- ZrSHCl (space group R3m), +1.2% axial strain in the [1-100] direction: HSE06+D3(BJ) volume 16 Å³ per atom
- Ag4CuAu3Bi4 (space group I-42m): DFT (r2SCAN) volume 22 Å³ per atom
- GePb2Te3 (space group P-3m1), external pressure of 4 GPa: DFT (LDA) volume 28 Å³ per atom
- Ag2RbFrTeSe (space group C2/m): DFT-PBEsol volume 33 Å³ per atom
- HfNi3Zn4 intermetallic (space group I4/mmm): MACE-MPA-0 (machine-learned potential) volume 14 Å³ per atom
- yttrium rhodium telluride (YRhTe) (space group F-43m): DFT (r2SCAN) volume 23 Å³ per atom
- RbSrCaO6I (space group R3), at 10 GPa: rev-vdW-DF2 volume 15 Å³ per atom
- In3SbP3As (space group Amm2): DFT-PBEsol volume 25 Å³ per atom
- lithium titanium ruthenium phosphide (LiTiRuP) (space group F-43m): DFT-PBEsol volume 12 Å³ per atom
- Pd2SiGeS8 (space group P-1): r²SCAN+D3(BJ) volume 19 Å³ per atom
- Pt8NiPd (space group P4/m), -0.8% biaxial strain in the (001) plane: EAM (force field) volume 14 Å³ per atom
- Hg3ZnSTe3 (space group R3m), +2.4% biaxial strain in the (11-20) plane: DFT-PBEsol volume 31 Å³ per atom